Simulation summary

N12 gives ordered Si0.5Ge0.5SSe in P21 (remark: doubtful: it includes the strain energy of another functional's geometry) an energy of mixing from SiSSe and GeSSe in the P21/c structure of -1.83 meV/atom.
HSE12 gives Si3GeS4Se4 in P1 (remark: doubtful: it includes the strain energy of another functional's geometry) an energy of mixing from SiSSe and GeSSe in the P21/c structure of -0.211 meV/atom.